We ran r2SCAN on HgZnSeTe (11-20) (R3m) (6.5 Å film) and found that its CBM depth below vacuum is 4.24 eV.
We ran HSE06@PBE on alpha-NaFeO2-type SrHfN2 (11-20) (6.6 Å film) and found that its CBM depth below vacuum is 1.47 eV.
When V(Mg)× in ilmenite MgSnO3 (40-atom cell, from the pure elements) is calculated with PBEsol, the formation enthalpy is 9.47 eV.
We ran HSE06@PBE on InGaPAs (11-20) (P3m1) (8.3 Å film) and found that its calculated band gap E_g is 1.96 eV.
When SnAu2Ag4In5 (Cm) is calculated with PW91, the density of states within about 0.4 eV of the Fermi energy is 0.324 states/eV per atom.
We ran PBE+D3(BJ) on zinc blende InP (110) (F-43m) (12.6 Å film) and found that its VBM depth below vacuum is 5.29 eV. As measured, the (110) surface of InP (F-43m) has an ionisation energy of 5.77 eV (single crystal, (110) face, 1x1 surface).
When Ti(i)× in Ba2TiTaO6 (P4/mmm) (30-atom cell, from the pure elements) is calculated with r2SCAN (remark: doubtful: it includes the strain energy of another functional's geometry), the formation enthalpy is 5.39 eV.
When zinc blende SiC (110) (4.6 Å film, hydrogen-capped) is calculated with PBE, the VBM depth below vacuum is 5.25 eV.